DFT results

Mg(HSeO3)2 (P21/c) by r2SCAN with spin–orbit coupling -> valence-band spin-splitting energy 0.00 meV, VB spin-splitting coefficient α 0.00 eV Å, conduction-band spin splitting Δc 0.00 meV, coefficient α of the linear-in-k spin splitting in the conduction band 0.00 eV Å